Crystal & Symmetry & System & Theory & Remark & Result & measured \\
\hline
Ti2Cr & I4/mmm & - & AM05 & - & density of states N(E) averaged over approximately E_F ± 0.4 eV 1.646 states/eV per atom & - \\
FeCo4 & I4/m & - & DFT (r2SCAN) & - & density of states N(E) averaged over approximately E_F ± 0.4 eV 0.722 states/eV per atom; spin polarisation in the vicinity of the Fermi level -65.76 %; max. atomic spin moment m_s 2.785 μB & - \\
Pd2Si & Fm-3m & - & rMGGAC & - & density of states N(E) averaged over approximately E_F ± 0.4 eV 0.476 states/eV per atom & - \\
Nb2S3 & P21/m & - & GFN1-xTB (tight binding) & doubtful: the cell's symmetry or starting geometry may have kept it from a lower structure & density of states N(E) averaged over approximately E_F ± 0.4 eV 1.011 states/eV per atom & - \\
Ba2Ag4Zn2SiGe & Pmn21 & 2 + 2 superlattice & DFT (PBEsol) & - & density of states N(E) averaged over approximately E_F ± 0.4 eV 0.374 states/eV per atom & - \\
L12 MnNi3 & Pm-3m & - & DFT (r2SCAN) & - & density of states N(E) averaged over approximately E_F ± 0.4 eV 0.648 states/eV per atom; spin polarisation in the vicinity of the Fermi level -25.54 %; max. atomic spin moment m_s 3.621 μB; orbital part of the moment on the most strongly magnetic element 0.012 μB & ordered moment 3.2 μB (for Mn, ordered alloy) \\
Pd6CuAuIn2 & C2 & 1 + 1 superlattice & DFT (PBEsol) & - & density of states N(E) averaged over approximately E_F ± 0.4 eV 0.433 states/eV per atom & - \\
Nb2CrRh & P4/mmm & - & r2SCAN-L & - & density of states N(E) averaged over approximately E_F ± 0.4 eV 0.809 states/eV per atom & - \\
CdZn2Bi2 & P-3m1 & - & DFT-LDA & - & density of states N(E) averaged over approximately E_F ± 0.4 eV 0.357 states/eV per atom & - \\
Y2AgMg & Fm-3m & - & LAK & - & density of states N(E) averaged over approximately E_F ± 0.4 eV 0.880 states/eV per atom & - \\
InS & Fm-3m & - & DFT (r2SCAN) & - & density of states N(E) averaged over approximately E_F ± 0.4 eV 0.418 states/eV per atom & - \\
YHoGa4 & F-43m & 1 + 1 superlattice & DFT (PBEsol) & - & density of states N(E) averaged over approximately E_F ± 0.4 eV 1.241 states/eV per atom; spin polarisation in the vicinity of the Fermi level -62.45 %; max. atomic spin moment m_s 3.537 μB & - \\
SrMgNiPdSi2 & P2/m & 1 + 1 superlattice & HLE17 & - & density of states N(E) averaged over approximately E_F ± 0.4 eV 0.434 states/eV per atom & - \\
Ti2TaNb & Pmm2 & 1 + 1 superlattice & DFT (PBEsol) & - & density of states N(E) averaged over approximately E_F ± 0.4 eV 1.498 states/eV per atom; highest phonon frequency at q = 0 for the cell used in the calculation 234.3 cm^-1 & - \\
AlB2-type VB2 & P6/mmm & - & DFT (PBEsol) & - & density of states N(E) averaged over approximately E_F ± 0.4 eV 0.388 states/eV per atom & - \\
Po3P2 & R-3m & - & r2SCAN+D4 & doubtful & density of states N(E) averaged over approximately E_F ± 0.4 eV 0.277 states/eV per atom & - \\
Pd2NiPtSi2 & P-4m2 & 1 + 1 superlattice & N12 & - & density of states N(E) averaged over approximately E_F ± 0.4 eV 0.205 states/eV per atom & - \\
LuIrAl2 & Cmcm & - & SG4 & - & density of states N(E) averaged over approximately E_F ± 0.4 eV 0.529 states/eV per atom & - \\
La2Y2GePTe2 & Cmmm & 3 + 3 superlattice & DFT (r2SCAN) & - & density of states N(E) averaged over approximately E_F ± 0.4 eV 0.297 states/eV per atom & - \\
Zr8NiPtGa2 & P422 & - & DFT (PBEsol) & - & density of states N(E) averaged over approximately E_F ± 0.4 eV 1.209 states/eV per atom & - \\
Ti4Mn3Rh & P4/mmm & - & OFR2 & - & density of states N(E) averaged over approximately E_F ± 0.4 eV 0.877 states/eV per atom & - \\
BaSrCu6Si2 & P21/m & 2 + 2 superlattice & r2SCAN+SOC & - & density of states N(E) averaged over approximately E_F ± 0.4 eV 0.420 states/eV per atom & - \\
BaPdRuSiGe & C222 & 1 + 1 superlattice & rSCAN & - & density of states N(E) averaged over approximately E_F ± 0.4 eV 0.347 states/eV per atom & - \\
MgAlY6C2 & P4/mmm & 1 + 1 superlattice & hybrid DFT (HSE06) & - & density of states N(E) averaged over approximately E_F ± 0.4 eV 0.439 states/eV per atom & - \\
Y4N & C2/c & - & DFT (PBEsol) & - & density of states N(E) averaged over approximately E_F ± 0.4 eV 1.250 states/eV per atom & - \\
CaYSeS & P4/mmm & 1 + 1 superlattice & DFT (r2SCAN) & - & density of states N(E) averaged over approximately E_F ± 0.4 eV 0.298 states/eV per atom & - \\
orthorhombic PtSi & - & - & DFT (PBEsol) & - & density of states N(E) averaged over approximately E_F ± 0.4 eV 0.239 states/eV per atom & - \\
Ca2Ni3CuGe2 & P3m1 & - & v2-sregTM & - & density of states N(E) averaged over approximately E_F ± 0.4 eV 0.518 states/eV per atom & - \\
YZrCoNiAl & Pmm2 & 2 + 2 superlattice & TM & - & density of states N(E) averaged over approximately E_F ± 0.4 eV 0.953 states/eV per atom & - \\
Zr2CuP2 & P63/mmc & - & MS2 & - & density of states N(E) averaged over approximately E_F ± 0.4 eV 0.448 states/eV per atom & - \\
AgAuAl2 & Pm & 3 + 3 superlattice & r2SCAN-L & - & density of states N(E) averaged over approximately E_F ± 0.4 eV 0.226 states/eV per atom & - \\
Co2CuPtNi2Si6 & Pm & 1 + 1 superlattice & DFT-LDA & - & density of states N(E) averaged over approximately E_F ± 0.4 eV 0.461 states/eV per atom & - \\